First-principles data

r2SCAN gives the (001) facet of Pd₁₃Mg₃Si₂ (space group P4/mmm, #123) a surface energy of 1.44 J/m².
r2SCAN gives Mg₂Cu₂Li₂PH₄Br₉ (space group P1, #1) a density of 3.31 g/cm³, an energy above competing phases of 41 meV/atom and a cohesive energy of 2.92 eV/atom.
r2SCAN predicts that TiGeF₆ (space group P1, #1) has a volume of 15.5 Å³ per atom.
r2SCAN predicts that the (110) surface of Rb2HgH4 (space group Fddd) has a surface energy of 0.20 J/m².
In the lab, Ga2Se3 (phase not stated) shows an electronic permittivity of 8.9. r2SCAN predicts that monoclinic Ga₂Se₃ has an electronic permittivity by r2SCAN of 6.94.
the study of doping limits (r2SCAN, against HSE06's band edges) gives Ga₂Li₂GeS₆ (space group Fdd2, #43) a n-type doping limit below the conduction-band bottom of 1.51 eV and a p-type doping limit above the valence-band top of 1.26 eV.
r2SCAN+U gives the (311) facet of normal spinel Ga₂MnO₄ (remark: may be polar) a surface energy of 1.49 J/m².
r2SCAN+rVV10 gives Tb₂PbI₂ (space group P-3m1, #164) a density of 7.27 g/cm³ and an energy above competing phases of -30 meV/atom.
HSE06+D3 gives InSBr (space group R3m, #160) a computed band gap of 3.07 eV.
HSE06 predicts that Mo₃Ca₂O₈ (space group P6₃mc, #186) has a net magnetic moment of 0.00 μB per atom.
HSE06 predicts that K2Si2O5 (space group Pccn) has a computed least direct gap of 6.29 eV.
r2SCAN gives LiSiB₆ (space group Imma, #74) a net magnetic moment of 0.00 μB per atom.
r2SCAN predicts that TaHfMg₃La₃O₁₂ (space group P1, #1) has a net magnetic moment of 0.00 μB per atom.
r2SCAN predicts that ZnBeSi₂As₄ (space group Pc, #7) has a volume of 20.2 Å³ per atom.
r2SCAN gives L12 Al₃Lu (space group Pm-3m, #221) a shear modulus of 76 GPa and a Young's modulus of 177 GPa.
r2SCAN gives the (110) facet of Fe₂TaSc (space group Fm-3m, #225) a surface energy of 2.12 J/m².